Simulation summary

4H-SiC (P63mc), interstitial H next to interstitial N, 4H polytype, charge 0, on the C site with 4 Si at 1.88 to 1.90 Å by r²SCAN (remark: such values missed their lab check; the frozen core may make Si's shifts 10 to 20% too large) => initial-state Si 2p binding-energy shift from the perfect crystal (one atom 1.6 Å from the defect's centre) -0.10 eV, initial-state Si 2p binding-energy shift from the perfect crystal (mean over 2 atoms 2.2 Å from the defect's centre) -0.35 eV, initial-state Si 2p binding-energy shift from the perfect crystal (one atom 2.6 Å from the defect's centre) -0.06 eV, initial-state Si 2p binding-energy shift from the perfect crystal (mean over 2 atoms 3.1 Å from the defect's centre) 0.10 eV, initial-state Si 2p binding-energy shift from the perfect crystal (one atom 3.4 Å from the defect's centre) 0.03 eV, initial-state Si 2p binding-energy shift from the perfect crystal (mean over 2 atoms 4.7 Å from the defect's centre) -0.20 eV
Si (silicon), Sb_Si–V_Si, charge -1 by r²SCAN (remark: such values missed their lab check; the ground state's spin is unsure; one k-point can split like atoms by about 0.3 eV; the frozen core may make Si's shifts 10 to 20% too large) => initial-state Si 2p binding-energy shift from the perfect crystal (mean over 2 atoms 2.8 Å from the defect's centre, the lower in value of 2 sorts there) -0.41 eV, initial-state Si 2p binding-energy shift from the perfect crystal (mean over 4 atoms 2.8 Å from the defect's centre, the higher in value of 2 sorts there) -0.34 eV, initial-state Si 2p binding-energy shift from the perfect crystal (mean over 6 atoms 4.1 Å from the defect's centre) -0.38 eV, initial-state Si 2p binding-energy shift from the perfect crystal (mean over 6 atoms 4.7 Å from the defect's centre) -0.10 eV
quartz (silica) (P3221), N_O–P_Si, charge 0 by r²SCAN (remark: such values missed their lab check) => initial-state Si 2p binding-energy shift from the perfect crystal (mean over 2 atoms 3.4 Å from the defect's centre) 0.33 eV, initial-state O 1s binding-energy shift from the perfect crystal (one atom 3.4 Å from the defect's centre, the lower in value of 2 sorts there) -0.34 eV, initial-state O 1s binding-energy shift from the perfect crystal (one atom 3.4 Å from the defect's centre, the higher in value of 2 sorts there) -0.09 eV, initial-state O 1s binding-energy shift from the perfect crystal (one atom 3.7 Å from the defect's centre) 0.16 eV, initial-state O 1s binding-energy shift from the perfect crystal (one atom 3.8 Å from the defect's centre) -0.08 eV
β-silicon nitride, C_Si–O_N, charge +1, on the N site with 3 Si at 1.73 Å by r²SCAN (remark: such values missed their lab check) => initial-state Si 2p binding-energy shift from the perfect crystal (mean over 2 atoms 3.2 Å from the defect's centre) 0.76 eV, initial-state Si 2p binding-energy shift from the perfect crystal (mean over 2 atoms 3.5 Å from the defect's centre) 0.69 eV, initial-state N 1s binding-energy shift from the perfect crystal (mean over 2 atoms 3.7 Å from the defect's centre) 0.31 eV, initial-state N 1s binding-energy shift from the perfect crystal (one atom 3.9 Å from the defect's centre) 0.21 eV
ZrSiO4 (I41/amd), Al on Si's site, charge -1 by r²SCAN (remark: such values missed their lab check; the frozen core may make Si's shifts 10 to 20% too large) => initial-state Si 2p binding-energy shift from the perfect crystal (one atom 3.6 Å from the defect's centre) -0.24 eV
hafnon (hafnium silicate), N_O–V_O, charge -1 by r²SCAN (remark: such values missed their lab check) => initial-state Si 2p binding-energy shift from the perfect crystal (one atom 2.5 Å from the defect's centre) -0.91 eV, initial-state O 1s binding-energy shift from the perfect crystal (mean over 4 atoms 2.7 Å from the defect's centre) -0.34 eV, initial-state Si 2p binding-energy shift from the perfect crystal (one atom 2.8 Å from the defect's centre) -0.83 eV, initial-state O 1s binding-energy shift from the perfect crystal (one atom 3.0 Å from the defect's centre) -0.51 eV, initial-state O 1s binding-energy shift from the perfect crystal (one atom 3.2 Å from the defect's centre) -0.53 eV, initial-state O 1s binding-energy shift from the perfect crystal (mean over 2 atoms 3.3 Å from the defect's centre) -0.28 eV